Calculated properties

Crystal  Symmetry  Method  Formation energy [eV/atom]
orthorhombic YMg14Nb  Amm2  r2SCAN  0.07
MgTa4Ru5  P4/mmm  r2SCAN  -0.42
trigonal Y2CuAl3  P3m1  r2SCAN  -0.48
monoclinic RbHgInI2  C2/m  r²SCAN+rVV10  -0.83
monoclinic Na3Tc2O6  C2/m  r2SCAN  -1.75
hexagonal RbLaO2  P6_3/mmc  r2SCAN  -2.83
hexagonal Ca2VIr3  P6_3/mmc  r2SCAN  -0.54
monoclinic Au6ZnGa2  C2/m  r2SCAN  -0.11
orthorhombic YVB4  Pbam  r2SCAN  -0.77
orthorhombic SrPtCuAl5  Imm2  r2SCAN  -0.60
tetragonal NaCu2AcF8  I422  r²SCAN+U  -2.94
CrBr2·2H2O  C2/m  r²SCAN+U+rVV10  -1.07
rhombohedral Sr6CdZr(BO3)6  R-3  r2SCAN  -2.99
monoclinic Ni3PdTe8  C2/m  r²SCAN+rVV10  -0.23
monoclinic Ca5MnS6  C2/m  r2SCAN  -2.20
monoclinic Al2GeCl8  C2/m  r²SCAN+rVV10  -1.57
monoclinic C4H10N12O8  C2/c  r²SCAN+rVV10  -0.14
rhombohedral Cs2LiIn3F12  R-3m  r2SCAN  -2.92
monoclinic C12H12CdI2N2  C2/c  r²SCAN+rVV10  -0.13
rhombohedral Ni2RhIrAl4  R-3m  r2SCAN  -0.84
monoclinic K2AcPuSe4  P2/m  r²SCAN+rVV10  -1.95
tetragonal La2RhPt3Al4  P-4m2  r2SCAN  -1.16
monoclinic Rh2Ga9  P2_1/c  r2SCAN  -0.33
rhombohedral Ag3MnSc3S8  R-3m  r2SCAN  -1.24
monoclinic BaRuCl6  C2/c  r²SCAN+rVV10  -1.65
trigonal Rh2Ga3  P-3m1  r2SCAN  -0.58
Ca2NiAu3Al4  P-4m2  r2SCAN  -0.62
cubic TaCoNiZn  F-43m  r2SCAN  -0.24
monoclinic CsRb4P4  C2/m  r²SCAN+rVV10  -0.54
triclinic TlNiF6  P-1  r²SCAN+U  -1.91
monoclinic RbIn5Br6  C2/m  r²SCAN+rVV10  -0.88
Zr4N  Cmce  r2SCAN  -0.83